Simulation summary

bare TiN(100) vs. amorphous SiO<sub>2</sub> (4.1 OH nm⁻²), initial uptake of bis(ethylbenzene)molybdenum after the inhibitor acetic acid (100 Pa; a layer with a one-molecule gap in each cell wherever it stays), P<sub>prec</sub> = 10 Pa | transition-state theory on optB88-vdW//r2SCAN+rVV10 (no better than guessing on published processes) (remark: r2SCAN+rVV10 missed its lab check on sticking probabilities; first steps on ideal surfaces, not a film's selectivity; one patch of a glass that a learned potential made; the slab has a lower form; this approach missed its lab check on selectivity; uptake on SiO2 is rough; uptake on TiN(100) is rough) | log10(rate on TiN(100) / rate on SiO<sub>2</sub>) at 150 °C: -5.9